Within r²SCAN + T-matrix and Boltzmann transport, substitutional Cu on the Mg site in rock-salt MgO (q = -1, without phonon-carrier scattering) (remark: this method missed its lab check on dopants that give free carriers; the defect's scattering is probably a little low) is found to have a 300 K lattice thermal conductivity at a defect density of 1E17 cm-3 of 53.8 W m⁻¹ K⁻¹, a lattice thermal conductivity κ_L (300 K, 1e18 defects/cm³) of 53.6 W m⁻¹ K⁻¹, a lattice thermal conductivity at 300 K for a defect concentration of 1 × 10¹⁹ cm⁻³ of 52.0 W m⁻¹ K⁻¹, a κ_ph (T = 300 K, N_def = 1 × 10²⁰ cm⁻³) of 43.4 W m⁻¹ K⁻¹ and a lattice part of the thermal conductivity at 300 K with 1 × 10²¹ defects per cm³ of 22.1 W m⁻¹ K⁻¹.